Task: estimate the DFT-PBEsol result for CoMo3 [Immm] (uniaxial [001] strain of +1%).
Answer: net spin moment 0.33 μ_B/atom

Task: estimate the DFT-HSE06 result for SrCe3Hg4 [Im-3m].
Answer: net spin moment 0.45 μ_B/atom

Task: estimate the DFT (LDA) result for NaLiScMnSe4 [P2/m].
Answer: net spin moment 0.50 μ_B/atom

Task: estimate the DFT-PBEsol result for CrMo2Rh6Pt3 [C2/m].
Answer: net spin moment 0.25 μ_B/atom

Q: What does DFT-PBEsol give for FeScF6 [R-3] (constrained to the FeAuF6 lattice)?
A: The net spin moment is 0.62 μ_B/atom.

Q: What does DFT-HSE06 give for CoAgInSe3 [Cm] (remark: not the ground state)?
A: The net spin moment is 0.50 μ_B/atom.

Task: estimate the DFT-PBEsol result for Cu2FeCl4 [I-42m].
Answer: net spin moment 0.00 μ_B/atom

Q: What does DFT-r2SCAN give for SrCo3AlGa [P63/mmc]?
A: The net spin moment is 0.59 μ_B/atom.

Task: estimate the DFT-HSE06 result for CaMnF6 [R-3].
Answer: net spin moment 0.38 μ_B/atom

Task: estimate the DFT-r2SCAN result for Y3TiO [Pm-3m].
Answer: net spin moment 0.61 μ_B/atom

Task: estimate the DFT-r2SCAN result for Ti4MoCu3 [P4/mmm].
Answer: net spin moment 0.28 μ_B/atom

Task: estimate the PBEsol+SOC result for CuSiO3 [Pmma] (biaxially strained by -0.5% in the (001) plane) (remark: not the ground state).
Answer: net spin moment 0.20 μ_B/atom

Task: estimate the DFT-HSE06 result for Co4Al3Sn [P4/mmm] (constrained to the Co4Al3Ge lattice).
Answer: net spin moment 0.29 μ_B/atom

Q: What does DFT-PBEsol give for V2ZnPd5 [I4/mmm]?
A: The net spin moment is 0.53 μ_B/atom.

Q: What does optB88-vdW give for Cr6PdPtN2 [Fm-3m] (+2.25% shear deformation between [001] and [110])?
A: The net spin moment is 0.00 μ_B/atom.

Task: estimate the DFT-r2SCAN result for Nd2AuZnSi2 [P-6m2].
Answer: net spin moment 1.22 μ_B/atom

Task: estimate the B1WC result for orthorhombic GdScO3 (under uniaxial strain of +3% in the [100] direction, other dimensions fixed).
Answer: net spin moment 1.40 μ_B/atom

Task: estimate the DFT-HSE06 result for Pd4Ni [I4/mmm] (-2% uniaxial strain along [110]).
Answer: net spin moment 0.50 μ_B/atom

Q: What does rMS-RPBEl give for L12 Fe3Ga (+3% shear deformation between [001] and [110])?
A: The net spin moment is 1.78 μ_B/atom.

Task: estimate the rVV10 result for Cd2MnI5Cl [Cm] (uniaxial [100] strain of -1.5%).
Answer: net spin moment 0.56 μ_B/atom

Task: estimate the BLYP result for CrAu5 [P2/m] (remark: not the ground state).
Answer: net spin moment 0.70 μ_B/atom

Task: estimate the DFT (LDA) result for Rh2Ni3 [Immm] (biaxially strained by -1.5% in the (100) plane).
Answer: net spin moment 0.00 μ_B/atom

Q: What does r²SCAN+SOC give for FeNiSi2 [P4/mmm]?
A: The net spin moment is 0.36 μ_B/atom.

Task: estimate the DFT-HSE06 result for Ca2MnO3 [Immm].
Answer: net spin moment 0.54 μ_B/atom

Q: What does DFT-r2SCAN give for Ti2CoRuPt2Al2 [C222]?
A: The net spin moment is 0.22 μ_B/atom.

Q: What does r²SCAN+rVV10 give for Pd2NiSn [Fm-3m] (on the lattice of Pd2AgSn)?
A: The net spin moment is 0.14 μ_B/atom.

Task: estimate the HSEsol result for CuV2O6 [P-1] (+1% uniaxial strain along [001], other dimensions held).
Answer: net spin moment 0.11 μ_B/atom

Task: estimate the r²SCAN+rVV10 result for Fe2Co [P-3m1] (+3% biaxial strain in the (0001) plane).
Answer: net spin moment 2.45 μ_B/atom

Task: estimate the DFT-r2SCAN result for Zn3CoN [P4/mmm].
Answer: net spin moment 0.18 μ_B/atom

Q: What does DFT-HSE06 give for Hf2ZrVN4 [P4mm] (remark: not the ground state)?
A: The net spin moment is 0.30 μ_B/atom.

Task: estimate the AM05 result for Zr2Co2Ag [Immm] (+1.5% biaxial strain in (001), no Poisson relaxation).
Answer: net spin moment 0.12 μ_B/atom

Q: What does DFT-PBEsol give for ordered MnFeHf0.5Zr0.5Si2 [C222]?
A: The net spin moment is 0.59 μ_B/atom.